Task: estimate the r2SCAN+rVV10 result for cubic LiSn₄Se₈ (F4̄3m).
Answer: shear modulus 18 GPa and Young's modulus 48 GPa

Q: What does Boltzmann equation in r2SCAN give for orthorhombic CuMg₂InS₄ (Pmn2₁) (temperature: 300)?
A: The mean lattice thermal conductivity in r2SCAN at 300 K is 6.2 W/(m K), the lattice thermal conductivity in its worst direction at 300 K by the Boltzmann equation in r2SCAN is 5.52 W/(m K), the ratio of the best direction's lattice thermal conductivity to the worst's at 300 K by the Boltzmann equation in r2SCAN is 1.23, the mean width of the phonons, as a share of their frequency, at 300 K by the Boltzmann equation in r2SCAN is 2.23 % and the share of the lattice thermal conductivity that is tunnelling between modes at 300 K by the Boltzmann equation in r2SCAN is 2.91 %.

Q: What does Meep, on r2SCAN with the gap of HSE06 give for tetragonal BaCaTi₂O₆ (P4/mmm)?
A: The efficiency of a flat lens's zone at 633 nm is 47.3 %.

Q: What does Boltzmann equation in r2SCAN+rVV10 give for tetragonal Cd₂TeSe (P4̄m2)?
A: The share of the lattice thermal conductivity that is tunnelling between modes at 300 K by the Boltzmann equation in r2SCAN is 1.82 %, the ratio of the best direction's lattice thermal conductivity to the worst's at 300 K by the Boltzmann equation in r2SCAN is 1.06, the lattice thermal conductivity in its worst direction at 300 K by the Boltzmann equation in r2SCAN is 3.38 W/(m K), the mean width of the phonons, as a share of their frequency, at 300 K by the Boltzmann equation in r2SCAN is 3.05 % and the mean lattice thermal conductivity at 300 K by the Boltzmann equation in r2SCAN is 3.51 W/(m K).

Task: estimate the r2SCAN+rVV10 result for rhombohedral InSiSe₃ (R3̄).
Answer: energy of formation -0.62 eV/atom

Q: What does r2SCANh give for NaMg3(HAsO4)2(AsO4) (C2/c)?
A: The energy of formation is -1.97 eV/atom.

Q: What does Boltzmann equation in the hybrid HSE06 give for phenacite (Be₂SiO₄) (temperature: 300)?
A: The mean lattice thermal conductivity at 300 K by the Boltzmann equation in HSE06 is 60.98 W/(m K), the lattice thermal conductivity in its worst direction at 300 K by the Boltzmann equation in HSE06 is 51.09 W/(m K), the ratio of the best direction's lattice thermal conductivity to the worst's at 300 K by the Boltzmann equation in HSE06 is 1.58 and the mean width of the phonons, as a share of their frequency, at 300 K by the Boltzmann equation in HSE06 is 0.31 %.

Q: What does strained cells' stresses (r2SCAN+rVV10) give for orthorhombic Li₂Tl₂GeTe₄ (Fmm2)?
A: The longitudinal modulus, as AMSET was given it is 43 GPa.

Task: estimate the r2SCANh result for monoclinic CsNbS₅ (P2₁/c).
Answer: electronic permittivity 4.91, lowest optical vibration at Γ 8 cm⁻¹ and highest vibration at Γ, with the longitudinal shift 541 cm⁻¹

Task: estimate the r2SCAN result for orthorhombic BaIn₂Sb₄ (Pnma).
Answer: volume 33.4 Å³/atom

Q: What does r2SCAN give for Sr3Sn2O7 (Cmcm)?
A: The energy of formation is -2.58 eV/atom.

Q: What does r2SCAN give for α-Na2PtO3 (C2/c)?
A: The net moment is 0.00 μB/atom.

Q: What does linear response in r2SCAN give for Rh3S8 (R-3)?
A: The electron-phonon coupling λ is 0.39.

Task: estimate the r2SCAN+U+rVV10 result for BaTiF6 (Fm-3m).
Answer: density 2.81 g/cm³ and energy above competing phases 109 meV/atom

Q: What does r2SCAN give for hexagonal Nd₂ZnSi₃ (P6/mmm)?
A: The density is 5.90 g/cm³, the energy above competing phases is 18 meV/atom and the states at Fermi level is 0.24 per eV per atom.

Task: estimate the r2SCAN result for orthorhombic LaRhGa₂ (Cmmm).
Answer: energy of formation -0.83 eV/atom

Task: estimate the r2SCAN, of the electrons alone, at long wavelengths result for trigonal Ca₂Nb₂O₇ (P3̄1m).
Answer: birefringence 0.065 and refractive index 1.683
When Ca2Nb2O7 (phase not stated) is measured, the refractive index is 2.16 (single crystal, middle principal value).

Task: estimate the r2SCAN+rVV10 result for the (012) surface of Sr2Ga (Pnma).
Answer: surface energy 0.67 J/m2

Task: estimate the r2SCAN result for the (111) surface of Zr3O (Cmmm).
Answer: work function 3.48 eV

Q: What does an optimally tuned hybrid (PBE-based) give for LaInS3 (Pnma)?
A: The tuned share of exact exchange at short range is 24.4 % and the spread of the Wannier function that it's tuned on is 2.69 Å².

Q: What does HSE06, without spin-orbit coupling give for ZnTiN2 (Pna21)?
A: The calculated band gap in the photodiode is 3.54 eV.

Q: What does r2SCAN+rVV10 give for zincospiroffite (Zn₂Te₃O₈)?
A: The density is 5.69 g/cm³, the energy above competing phases is -13 meV/atom and the cohesive energy is 3.92 eV/atom.

Q: What does PBEsol, with the gap widened to HSE06's give for hexagonal NaSrP (P6̄2m)?
A: The electronic permittivity with the gap widened to HSE06's is 6.7 and the static permittivity with the gap widened to HSE06's is 17.4.

Task: estimate the PBEsol result for orthorhombic Y₂BeO₄ (Pnma).
Answer: net moment 0.00 μB/atom

Task: estimate the r2SCAN result for Ca3AgO4 (Pm-3m).
Answer: net moment 0.00 μB/atom

Task: estimate the r2SCAN result for cubic ScZr₃N (Pm3̄m).
Answer: width of the hyperbolic range of photon energy 0.00 eV, chroma C* 5, lightness L* 73, redness a* 3, yellowness b* -4 and least plasma energy over polarisations 3.41 eV

Q: What does r2SCAN give for orthorhombic PrIrSb (Pnma)?
A: The ratio of the second-greatest to the greatest of the three principal plasma energies is 0.62, the share of sunlight that a flat surface absorbs is 51 %, the transmittance of daylight through a film 200 nm thick is 0.00 %, the plasmonic quality −ε1/ε2 at 555 nm is 0.00, the reflectance at 555 nm is 39 % and the contrast of the reflectance between polarisations at 555 nm is 6 points.

Task: estimate the r2SCAN result for rhombohedral As₂TeSe₂ (R3m).
Answer: density 5.63 g/cm³, energy above competing phases 45 meV/atom and cohesive energy 2.66 eV/atom

Q: What does r2SCAN+rVV10 give for Pt2Bi3Sb (P21)?
A: The volume is 24.7 Å³/atom.

Q: What does r2SCAN+rVV10 give for shandite-type Pd₃Pb₂S₂?
A: The spin polarisation of the current, negative for the minority spin is 0.00 %, the root-mean-square Fermi velocity is 3.04 10⁵ m/s, the lowest plasma frequency of any direction is 1.73 eV, the resistivity times mean free path is 55.6 10⁻¹⁶ Ω m², the resistivity times mean free path, along the best axis is 49.6 10⁻¹⁶ Ω m² and the resistivity times mean free path, along the worst axis is 59.2 10⁻¹⁶ Ω m².

Q: What does r2SCAN give for orthorhombic K₂MnTe₂ (Ibam)?
A: The energy of formation is -1.10 eV/atom.

Task: estimate the HSE06 result for chalcopyrite AgAlTe₂.
Answer: calculated least direct gap 2.12 eV and calculated band gap with spin-orbit coupling 1.92 eV
In experiments on it, the band gap is 2.27 eV and the band gap is 2.2 eV (chalcopyrite).